Simulation summary

- B-tantalum(V) oxide, (001) in-plane biaxial strain of -1.5%, no out-of-plane cell relaxation: DFT-r2SCAN static εr 29.8 [lab value: unstrained Ta2O5 (β): static permittivity = 24 (292 K, at 1 kHz)]
- TlNaSe2S (Cm): DFT-r2SCAN (remark: doubtful) static εr 16.7
- bismuth orthotantalate (BiTaO4) (Cm): r2SCAN+D3(BJ) static εr 19.7 [lab value: BiTaO4 (phase not stated): static permittivity = 43.5 (ceramic, at microwave frequency)]
- Cu2B2STe2Se (C2): DFT-r2SCAN (remark: doubtful) static εr 10.8
- scheelite zirconium orthogermanate: DFT-r2SCAN static εr 17.1
- 8H-carborundum, +3% strain along the [1-100] axis, no transverse cell relaxation: DFT-r2SCAN static εr 10.1 [lab value: unstrained SiC (phase not stated): static permittivity = 10.2 (at low temperatures)]
- sodium tetrachlorozincate (Na2ZnCl4) (Cmmm): DFT-PBEsol static εr 6.9
- CaAl2Ge2O8 (P-3): DFT-r2SCAN static εr 6.9
- silver aluminum tin sulfide (AgAlSnS4) (I-4): DFT-PBEsol static εr 9.6
- sodium lutetium ruthenium hydride (NaLuRuH6) (F-43m), +6.75% shear, axes [110] and [001]: DFT-r2SCAN static εr 12.8
- K2GeCl6 (I4/m): DFT-r2SCAN static εr 7.0
- aluminum gallium phosphide (AlGa3P4) (Amm2): DFT-PBEsol static εr 11.6
- zinc cadmium telluride (ZnCdTe2) (Pmn21): DFT-PBEsol (remark: doubtful) static εr 12.3
- wurtzite gallium monophosphide, under an applied pressure of 0.5 GPa: DFT-r2SCAN static εr 11.1 [lab value: GaP (cubic, F-43m) at ambient pressure: static permittivity = 11.1]
- rubidium lanthanum scandium sulfide (Rb2LaScS4) (P2/m): r2SCAN+D3(BJ)-ATM static εr 14.9
- wurtzite-kesterite ZnAg2SiS4: DFT-r2SCAN static εr 8.5
- sodium mercury indium bromide (NaHgInBr6) (P312): DFT-r2SCAN static εr 10.0
- beryllium osmium germanide (BeOsGe) (I4mm), lattice fixed to that of BeOsSi: DFT-PBEsol static εr 33.3
- magnesium cadmium telluride (MgCdTe2) (Pmn21): DFT-PBEsol static εr 9.4
- ZnSr2O2Cl2 (C2/m): r2SCAN+D3(BJ)-ATM static εr 10.5
- AlYSi2O7 (C2): DFT-r2SCAN static εr 10.2
- ferroelectric LiNbO3 (R3c), -2% biaxial strain in the (0001) plane: DFT-PBEsol static εr 35.2 [lab value: unstrained LiNbO3 (R3c): static permittivity = 28 (single crystal, 298 K, component along modulating field)]
- magnesium zinc telluride (MgZn4Te5) (I-4): DFT-PBEsol static εr 10.7
- CsClF6 (R-3): DFT-r2SCAN static εr 8.5
- PtPbF6 (R-3), on the lattice of PdPbF6: DFT-PBEsol static εr 8.6
- barium gold oxide (BaAu2O4) (I41/a): DFT-r2SCAN static εr 10.1
- potassium silver fluoride (KAgF2) (P63/mmc), -3% biaxial strain parallel to (11-20): DFT-r2SCAN static εr 7.2
- CsK2TlF4 (Cm): DFT-r2SCAN static εr 12.5
- TaRb3Se2Po2 (Fmm2): r2SCAN+D3(BJ)-ATM static εr 7.3
- Ga6N5As (P31m): DFT-PBEsol (remark: doubtful) static εr 13.0
- YGaF6 (Fm-3m): DFT (LDA) static εr 5.8
- Na2SiSeO6 (R3): r2SCAN+D4 static εr 7.4